a shorted capacitor of polar (Pca21) ZrO2 (001) between Pd(111) electrodes, 8 cation planes thick, fcc Pd strained to fit the film, abrupt single-domain model, polarization counted from cubic fluorite by PBEsol with a finer k-mesh on r2SCAN+rVV10 geometries (remark: the same calculation in r2SCAN+rVV10 missed its lab check; the electrode is strained by up to 5.9%; includes any change in the interface's bonding) => change in the electron barrier on polarization switching (pointing away from the electrode minus toward it) -0.64 eV
shorted capacitor of wurtzite Al0.67Sc0.33N (0001) on Pt(111) and under W-ended WN(0001), 8 cation planes thick, ordered alloy with zigzag chains of the rarer cation, fcc Pt and NiAs-type WN strained to fit the film, abrupt single-domain model, at the top electrode by RPBE on r2SCAN+rVV10 geometries (remark: the same calculation in r2SCAN+rVV10 missed its lab check; includes any change in the interface's bonding) => change in the electron barrier on polarization switching (pointing away from the electrode minus toward it) -0.69 eV
wurtzite Zn0.67Mg0.33O(0001) thin-film capacitor with its top and bottom Ta(110) electrodes shorted together, 8 cation planes thick, ordered alloy with zigzag chains of the rarer cation, bcc Ta strained to fit the film, single domain by r2SCAN+rVV10 (remark: this method missed its lab check; an interface reacted; carriers spilled into the film in r2SCAN+rVV10, so barriers and fields reflect a pinned band edge, not the interface; includes any change in the interface's bonding) => change in the electron barrier on polarization switching (pointing away from the electrode minus toward it) -0.11 eV, effective screening length -0.006 Å
a shorted capacitor of wurtzite GaN (0001) between RuO2-ended SrRuO3(001) electrodes, 8 cation planes thick, cubic perovskite SrRuO3 strained to fit the film, single domain by spin-polarized r2SCAN+rVV10 on geometries relaxed without spin (remark: the same calculation in r2SCAN+rVV10 missed its lab check; an electrode reconstructed; an interface reacted; includes any change in the interface's bonding) => change in the electron barrier on polarization switching (pointing away from the electrode minus toward it) 1.25 eV
short-circuited Pd(110)/Hf0.5Zr0.5O2(001)/Pd(110) capacitor with a polar Pca2_1 film, 8 cation planes thick, ordered alloy, fcc Pd strained to fit the film, abrupt single-domain model, polarization counted from cubic fluorite by LDA on r2SCAN+rVV10 geometries (remark: the same calculation in r2SCAN+rVV10 missed its lab check; an electrode reconstructed; includes any change in the interface's bonding) => change in the electron barrier on polarization switching (pointing away from the electrode minus toward it) -0.48 eV
capacitor at V = 0 (film: wurtzite Al0.75Y0.25N (0001), both electrodes: ZrN (111) with N termination), 8 cation planes thick, ordered alloy with zigzag chains of the rarer cation, rock-salt ZrN strained to fit the film, single domain by RPBE on r2SCAN+rVV10 geometries (remark: the same calculation in r2SCAN+rVV10 missed its lab check; an electrode reconstructed; an interface reacted; includes any change in the interface's bonding) => change in the electron barrier on polarization switching (pointing away from the electrode minus toward it) 0.77 eV
short-circuited W(110)/Hf0.5Zr0.5O2(001)/W(110) capacitor with a polar Pca2_1 film, 8 cation planes thick, ordered alloy, at -2% biaxial strain, bcc W strained to fit the film, abrupt single-domain model, polarization counted from cubic fluorite by PBEsol on r2SCAN+rVV10 geometries (remark: the same calculation in r2SCAN+rVV10 missed its lab check; includes any change in the interface's bonding) => change in the electron barrier on polarization switching (pointing away from the electrode minus toward it) -0.36 eV
ferroelectric orthorhombic (Pca2_1) Hf0.5Zr0.5O2(001) sandwiched between TaN(110) electrodes under short-circuit conditions, 8 cation planes thick, ordered alloy, rock-salt TaN strained to fit the film, abrupt single-domain model, polarization counted from cubic fluorite by PBEsol with a finer k-mesh on r2SCAN+rVV10 geometries (remark: the same calculation in r2SCAN+rVV10 missed its lab check; includes any change in the interface's bonding) => change in the electron barrier on polarization switching (pointing away from the electrode minus toward it) 0.73 eV
wurtzite Al0.67Sc0.33N(0001) thin-film capacitor with its top and bottom Pt(111) electrodes shorted together, 8 cation planes thick, ordered alloy with zigzag chains of the rarer cation, fcc Pt strained to fit the film, abrupt single-domain model, with W in place of the metal of the electrode's first plane at its top interface, at the bottom electrode by spin-polarized r2SCAN+rVV10 on geometries relaxed without spin (remark: the same calculation in r2SCAN+rVV10 missed its lab check; an electrode reconstructed; includes any change in the interface's bonding) => change in the electron barrier on polarization switching (pointing away from the electrode minus toward it) -0.47 eV
a shorted capacitor of polar (Pca21) ZrO2 (111) between Ru(0001) electrodes, 6 cation planes thick, hcp Ru strained to fit the film, abrupt single-domain model, polarization counted from cubic fluorite, with 1/2 O removed and 1/2 N added for each outermost cation at its top interface, at the top electrode by LDA on r2SCAN+rVV10 geometries (remark: the same calculation in r2SCAN+rVV10 missed its lab check; includes any change in the interface's bonding) => change in the electron barrier on polarization switching (pointing away from the electrode minus toward it) 0.08 eV
a shorted capacitor of polar (Pca21) Hf0.5Zr0.5O2 (001) between Mo(110) electrodes, 8 cation planes thick, ordered alloy, bcc Mo strained to fit the film, abrupt single-domain model, polarization counted from cubic fluorite, with Mg in place of all the outermost cations and 1 O removed for each outermost cation at its top interface, at the top electrode by LDA on r2SCAN+rVV10 geometries (remark: the same calculation in r2SCAN+rVV10 missed its lab check; includes any change in the interface's bonding) => change in the electron barrier on polarization switching (pointing away from the electrode minus toward it) 0.17 eV
a shorted capacitor of tetragonal (P4mm) PbZr0.5Ti0.5O3 (001) between Ir-ended IrAl(001) electrodes, 16 cation planes thick, ending in (Zr,Ti)O2 below and PbO above, ordered alloy, CsCl-type IrAl strained to fit the film, abrupt single-domain model, at the bottom electrode by PBEsol with a finer k-mesh on r2SCAN+rVV10 geometries (remark: the same calculation in r2SCAN+rVV10 missed its lab check; the electrode is strained by up to 5.7%; sensitive to the k-mesh; carriers spilled into the film in r2SCAN+rVV10, so barriers and fields reflect a pinned band edge, not the interface; includes any change in the interface's bonding) => change in the electron barrier on polarization switching (pointing away from the electrode minus toward it) 1.32 eV
a shorted capacitor of polar (Pca21) Hf0.5Zr0.5O2 (001) between Ti-ended TiC(111) electrodes, 8 cation planes thick, ordered alloy, rock-salt TiC strained to fit the film, abrupt single-domain model, polarization counted from cubic fluorite by r2SCAN+rVV10 (remark: this method missed its lab check; includes any change in the interface's bonding) => change in the electron barrier on polarization switching (pointing away from the electrode minus toward it) 0.48 eV, effective screening length 0.043 Å
wurtzite AlN(0001) thin-film capacitor with its top and bottom Pt(111) electrodes shorted together, 8 cation planes thick, fcc Pt strained to fit the film, abrupt single-domain model, with 1/3 N removed for each outermost cation at its top interface, at the bottom electrode by TASK on r2SCAN+rVV10 geometries (remark: the same calculation in r2SCAN+rVV10 missed its lab check; an electrode reconstructed; includes any change in the interface's bonding) => change in the electron barrier on polarization switching (pointing away from the electrode minus toward it) -0.01 eV
a shorted capacitor of tetragonal (P4mm) KNbO3 (001) between Ru-ended RuAl(001) electrodes, 16 cation planes thick, ending in NbO2 below and KO above, CsCl-type RuAl strained to fit the film, abrupt single-domain model, at the top electrode by PBEsol with a finer k-mesh on r2SCAN+rVV10 geometries (remark: the same calculation in r2SCAN+rVV10 missed its lab check; the electrode is strained by up to 5.8%; sensitive to the k-mesh; carriers spilled into the film in r2SCAN+rVV10, so barriers and fields reflect a pinned band edge, not the interface; includes any change in the interface's bonding) => change in the electron barrier on polarization switching (pointing away from the electrode minus toward it) 0.27 eV
ferroelectric orthorhombic (Pca2_1) Hf0.5Zr0.5O2(001) sandwiched between TiN(110) electrodes under short-circuit conditions, 8 cation planes thick, ordered alloy, rock-salt TiN strained to fit the film, abrupt single-domain model, polarization counted from cubic fluorite by PBEsol on r2SCAN+rVV10 geometries (remark: the same calculation in r2SCAN+rVV10 missed its lab check; includes any change in the interface's bonding) => change in the electron barrier on polarization switching (pointing away from the electrode minus toward it) 1.32 eV